Calculated properties

Formula, Symmetry, Theory, Mass per unit volume [g/cm3], E_hull (compound itself excluded from the hull) [meV per atom], Cohesion energy [eV per atom], Electronic DOS g(EF) [per eV per atom]
Al8Cr7Se20, R3m, r2SCAN+rVV10, 4.54, 39, 4.02, 0.21